Computed values

wurtzite Al0.75Sc0.25N doped with Zr (18.8% of cation sites), charge-compensated by cation vacancies (6.25% of cation sites), 0 GPa, Al24Sc12Zr9N48 quasirandom supercell, single configuration, one polar domain
functional: DFT-PBEsol
remark: not checked against measurements
piezoelectric constant e33: 3.82 C m⁻²
piezoelectric constant e31: -0.87 C m⁻²
piezoelectric constant e15: -0.08 C m⁻²
substrate-clamped piezoelectric coefficient (e31,f): -4.10 C m⁻²

an isolated pair of neutral Ar and Ga atoms, lowest electronic state found, classical scattering by the repulsive part of the potential, by centre-of-mass energy
functional: scalar-relativistic MP2
remark: not checked against measurements
momentum transfer cross-section σmt at a collision energy of 100 eV: 3.58 Å²
momentum transfer cross-section σmt at a collision energy of 300 eV: 2.03 Å²
momentum transfer cross-section σmt at a collision energy of 1000 eV: 1.03 Å²

HCl adsorbed on the Si-terminated (112) surface of tetragonal WSi2
functional: rev-vdW-DF2
change in zero-point energy upon adsorption: 0.02 eV
q_ads (Bader): -0.08 e
adsorption-induced work function shift Δφ for a surface area of 1.24 nm² per adsorbate: 0.26 eV
largest harmonic frequency of the adsorbed species: 2506 cm-1

single C-for-Al substitution 2.1 Å under the mixed Al–Co termination of CoAl(110), optimized geometry has C off its nominal site
functional: rev-vdW-DF2
C z-coordinate relative to the top atoms of the clean slab (positive towards vacuum): -1.37 Å
Δr(C) relative to the lattice site: 1.14 Å
r(C–nearest Co): 1.81 Å
r(C–nearest Al): 2.17 Å
net Bader charge of C: -0.95 e
maximum relaxation distance of any host atom: 0.39 Å

the gas-phase dissociation Ga(C5Me5)Me2 → GaMe2 + C5Me5
functional: B2GP-PLYP-D3(BJ)//ωB97X-D3(BJ)
remark: not checked against measurements
bond dissociation energy at 0 K: 2.87 eV

the reaction HI* → H* + I* on N-terminated ε-TaN(10-11)
functional: harmonic transition-state theory on rev-vdW-DF2
remark: this method missed its lab check on barriers
log10(kf/s⁻¹) at 200 °C: 11.0
log10(kf/s⁻¹) at 300 °C: 11.3
log10(kf/s⁻¹) at 400 °C: 11.5
log10(k_rev/s⁻¹) at 300 °C, per site at unit coverages: -9.9
log10 γ at 300 °C, γ = reaction probability per gas-surface collision: 0.0

an adlayer of atomic F on Si-terminated C54-TiSi2(111), 1.36 nm² cell
functional: r²SCAN+rVV10//rev-vdW-DF2
remark: not checked against measurements; the surface itself rearranges; at best metastable in rev-vdW-DF2; may be far too high, as forms that rebuild the surface were set aside
integral formation energy per adsorbate at 19.8 nm⁻², referred to gaseous F2: -3.91 eV

amorphous mixed oxide of indium, gallium and zinc in the atomic proportions 2:1:2, In atom (bonded to 5 O and 1 H; to 6 O without the defect; 2.22 Å from the defect) at an O vacancy holding one H (charge -1; as H on metal; the missing O was bonded to 1 In, 1 Ga and 1 Zn; nearest metals Ga at 1.9 Å, Zn at 1.9 Å, In at 2.2 Å, In at 3.5 Å and Ga at 3.5 Å)
functional: DFT (r2SCAN)
remark: such values missed their lab check, which had only other elements; a learned potential made the glass; it may ionize in a larger cell; metals trap two of the electrons, and in HSE06 such forms are almost never as stable as charge +1
C_Q(¹¹⁵In): -253 MHz
electric field gradient asymmetry parameter: 0.85

bixbyite In2O3 (Ia-3), vanadium (V, which isn't a vacancy) on In's site, on the In site with 6 O neighbours at a mean 2.19 Å, net spin 1 μB at charge +1 and 2 μB at charge 0
functional: HISS
remark: the carrier changes its orbital on the way; the host also self-traps holes; from an extrapolated curve; such barriers missed their lab check, and real ones can be far lower
hole capture barrier Eb (classical, CCD, initial charge state q = 0): 0.26 eV

an adlayer of atomic O on Si-terminated TaSi2(10-12), 1.53 nm² cell
functional: r²SCAN+rVV10//rev-vdW-DF2
remark: not checked against measurements; the surface itself rearranges
integral formation energy per adsorbate at 13.8 nm⁻², referred to gaseous O2: -3.98 eV
integral formation energy per adsorbate at 15.7 nm⁻², referred to gaseous O2: -3.94 eV

alpha-Si3N4, Ca atom occupying a Si lattice site, 6c site, 4-fold coordinated by nitrogen, average site–N distance 1.74 Å
functional: r²SCAN with HSE06 band edges + a polaron self-interaction correction
remark: the host's gap may be too narrow
E(-2/-1) - E_VBM: 3.13 eV
E_CBM - E(-2/-1): 3.01 eV

initially clean Si(100)-p(2×2) (asymmetric dimers) with 3.4 F/nm² added, recoil ejection of F from the surface, 1.18 nm² slab at 0 K, outermost F with 1 bond to substrate Si, launched at 6.846 eV along the outward normal, single run
functional: r²SCAN molecular dynamics
potential energy change at 6.76 fs: 1.60 eV
potential energy change at 14.9 fs: 3.30 eV
potential energy change at 25.24 fs: 4.50 eV
potential energy change at 36.06 fs: 5.21 eV
potential energy change at 51.62 fs: 5.63 eV

(-112) twinning boundary in the β polymorph of Ga2O3
functional: DFT (r2SCAN)
remark: from thin grains and few k-points, so it can be tenths of an eV off; the two grains' band edges are offset, which narrows the gap
highest filled level measured from the bulk valence band maximum: -0.04 eV
energy of the lowest empty state relative to the bulk conduction-band edge: 0.10 eV

amorphous mixed oxide of indium, gallium and zinc in the atomic proportions 1:1:2, In atom (with a share of the trapped electrons; neighbours O at 2.09, 2.12 and 2.15 Å; nearest metal Zn at 2.65 Å; 2.56 Å from the defect) at interstitial H (charge -1; as a hydroxyl; nearest metals In at 2.5 Å, In at 2.6 Å, Zn at 2.6 Å, Zn at 2.8 Å and In at 2.9 Å)
functional: LAK ΔSCF on r²SCAN geometries
remark: not checked against measurements; a learned potential made the glass; metals trap two of the electrons, and in HSE06 such forms are almost never as stable as charge +1; without the cell's charged background, about 0.2 eV higher per unit of positive charge
indium 3d core-level binding energy minus its mean value in the film without defects: -0.51 eV

Ni-for-Si substitution at the (011) twin interface in MnP-type NiSi, a single antisite in a boundary cell of area 0.66 nm²
functional: RPBE
remark: not checked against measurements; a lower, rearranged form isn't counted
Rice-Wang change in reversible work of separation per antisite atom (negative if embrittling), antisite atom at its energetically preferred site on either cleaved surface: -0.12 eV

unsupported (101) slab of rutile TiO2 (space group P42/mnm) containing 5 cation layers, pristine surface
functional: one-shot HSE06 on r²SCAN+rVV10 orbitals and geometries
remark: not checked against measurements
E_surf (mean of both faces): 1.2 J/m²

gas-phase dissociative ionization e⁻ + GaF3(SMe2) → GaF3 + Me2S⁺ + 2 e⁻
functional: B2GP-PLYP-D3(BJ)//ωB97X-D3(BJ)
remark: not checked against measurements
thermochemical onset at 0 K: 9.90 eV

bare TiN(100), reaction Ru(EtCp)(dmpd) → Ru(EtCp)* + dmpd* (Ru(EtCp)(dmpd) = (2,4-dimethylpentadienyl)(ethylcyclopentadienyl)ruthenium) at a full inhibitor layer of butanal (bound by butanal → C4H7O* + ½ H2; 5.6 per nm²), less one molecule per cell,, 1.78 nm² cell
functional: rev-vdW-DF2//r²SCAN+rVV10
remark: not checked against measurements; from a constrained structure, not a true saddle
transition-state energy relative to the separated reactants: 5.32 eV
activation energy from the adsorbed state: 5.90 eV
shift of the transition-state energy by the inhibitor, inhibited less uninhibited surface, each at its best site: 4.95 eV

the gas-phase oxidative addition Rh(EtCp) + SiH4 → RhH(EtCp)(SiH3)
functional: PW6B95-D3(BJ)//ωB97X-D3(BJ)
remark: the same calculation in ωB97M-V missed its lab check on activation energies
TS enthalpy at 298 K vs. separated reactants (triplet path, step 2 of 2): -60.6 kJ mol⁻¹

bare (0001)-oriented ruthenium surface, N atom (in C8H20N2Si; bonded to 2 C and Si, and to Ru of the surface) of reacted SiH2(NEt2)2 (split into C8H20N2Si (on Ru) and 2 × H (on Ru)), surface coverage 0.63 nm⁻²
functional: RPBE ΔSCF on r²SCAN+rVV10 geometries
remark: not checked against measurements; other products may be lower
core-level N 1s binding-energy shift (relative to N bonded to 2 C and Si in gaseous SiH2(NEt2)2, after adding the adsorbate-free surface's work function): 0.20 eV

Ru3LaSi2 (P6/mmm, No. 191), after r2SCAN structural relaxation
functional: LAK
ballistic conductance per unit area across the (0001) plane: 0.282 ×10¹⁵ S/m²
ballistic conductance per unit area across the (10-10) plane: 0.138 ×10¹⁵ S/m²
ballistic conductance per unit area across the (11-20) plane: 0.136 ×10¹⁵ S/m²
ballistic conductance per unit area across the (10-11) plane: 0.266 ×10¹⁵ S/m²

zinc-blende BP (F-43m, No. 216), Ru atom occupying a B lattice site
functional: DFT (r2SCAN)
remark: the spin is unsure
number of singly occupied orbitals in the +1 charge state: 0.0
number of singly occupied orbitals in the 0 charge state: 1
number of singly occupied orbitals in the -1 charge state: 0.0
μ_Ru in the PAW sphere at defect charge state q = 0: 0.36 Bohr magnetons

amorphous In-Ga-Zn oxide (In:Ga:Zn = 10:1:1), H atom (neighbours In at 1.94 Å (which has 5 O), In at 1.96 Å (4 O); nearest O at 2.55 and 2.65 Å) at an O vacancy holding one H (charge +1; as H on metal; the missing O was bonded to 3 In; nearest metals In at 1.9 Å, In at 2.2 Å, In at 2.8 Å, In at 3.3 Å and In at 3.6 Å)
functional: HSE06 on r²SCAN geometries
remark: such values missed their lab check, which had only other elements; a learned potential made the glass
²H quadrupole coupling constant C_Q: 0.055 MHz
electric field gradient asymmetry parameter: 0.23

non-crystalline Al2O3 with 7.2 surface OH groups per square nanometer, reaction Mo(cht)(CO)3 → Mo(cht)(CO)2* + CO (Mo(cht)(CO)3 = tricarbonyl(cycloheptatriene)molybdenum) at a full inhibitor layer of acetylacetone (enol) (bound by Hacac + OH* → C5H7O2* + H2O; 3.6 per nm²), A = 1.11 nm², P = 10 Pa
functional: transition-state theory on ωB97M-V//r²SCAN+rVV10
remark: not checked against measurements; a surface atom is drawn up, over an unknown barrier; an unconfirmed saddle; one patch of a glass that a learned potential made; the slab has a lower form; with estimated vibrations
log10 of the site-normalized net reaction rate in s⁻¹ at 150 °C, with competing channels neglected: -23.6
log10 of the site-normalized net reaction rate in s⁻¹ at 250 °C, with competing channels neglected: -19.5
log10 of the site-normalized net reaction rate in s⁻¹ at 350 °C, with competing channels neglected: -16.7

low-quartz SiO2 (0001) surface capped with F at 9.7 atoms per nm², etch step (*O)2SiF2 + CHF3(g) → (*O)SiF3 + *OCHF2 (CHF3 breaking the Si-O back bond), supercell cross-section 1.44 nm²
functional: r²SCAN+rVV10
ZPE correction to the activation energy from the adsorbed state: -0.03 eV
ZPE correction to the transition-state energy relative to the separated reactants: 0.00 eV
ZPE correction to the reactant adsorption energy: 0.02 eV
zero-point term in the energy of reaction, referenced to the separated reactants: 0.06 eV

monoclinic HfO2 (P2_1/c, No. 14), complex of a Zr atom occupying a Hf lattice site and interstitial H, total spin moment of 0 μB in the +1 charge state and 1 μB in the 0 charge state
functional: HISS
remark: one charge is never the lowest (negative U); the host also self-traps holes; such values missed their lab check
photon energy of vertical emission on hole capture at charge 0, if radiative: 4.78 eV

SnO2 (P42/mnm) with F on 1.04% of the O sites (5.7×10²⁰ cm⁻³), periodic array of neutral dopants, at the undoped r2SCAN lattice, no spin-orbit coupling
functional: TASK on r²SCAN geometries
remark: the same calculation in HSE06 missed its lab check
band-filling shift of the absorption edge for as many electrons in the rigid bands of the dopant-free host: 0.956 eV
optical effective mass of the undoped host in the rigid-band approximation at the same electron concentration: 0.358 mₑ
bare plasma frequency ωp of the pristine host under rigid-band n-type doping to the same carrier density: 1.49 eV

initially bare W(110), after adsorbing 10.6 F per nm², 0.85 nm² cell
functional: r²SCAN+rVV10
remark: this method missed its lab check on level shifts
work function Φ: 5.62 eV
work function change relative to the unmodified surface: 0.69 eV

WO3 (P2_1/c, No. 14), interstitial Zn
functional: hybrid DFT (HSE06)
remark: a lower state may be missing; a further charge may be stable; this method missed its lab check
q_max (stable charge states): 2 e
lowest value of q among the stable charge states: 0.00 e

intermediate for Mo-O bond breaking in MoO3 wet etching by aqueous Cl⁻ (cluster model MoO2(OH)-OMoO2OH), 3 further explicit waters, etchant at 1 mol/L, a path on which the metal first binds the new group; at this point: with the bond whole and a new group other than water on the metal
functional: B3LYP-D4/C-PCM
molybdenum–oxygen separation along the bond to the leaving group: 1.893 Å
interatomic distance between Mo and Cl in the new bond: 2.499 Å
angle θ between the newly formed bond and the bond to the leaving group (LG): 161 degrees

antiparallel bilayer of SnS2 on GaS sliding from AbbA BaC to AbbA CbA stacking, site order bottom to top, uppercase = anion, coherently strained layers
functional: rev-vdW-DF2
remark: not checked against measurements
unit cell length a: 3.635 Å
change in the electrostatic potential step (top vacuum minus bottom vacuum): 11.0 mV
2D ferroelectric polarization (half the magnitude of the out-of-plane dipole change per area on switching): 0.049 pC/m

Cu adatom on the (311) surface of fcc Cu, unreconstructed
functional: DFT (r2SCAN)
remark: this method missed its lab check
Em∥, migration barrier in the [0-11] direction: 0.35 eV
E_act for diffusion along [0-11] (formation energy + hopping barrier): 0.58 eV
migration energy perpendicular to [0-11]: 0.97 eV
Q (E_form + E_mig, diffusion ⊥ [0-11]): 1.20 eV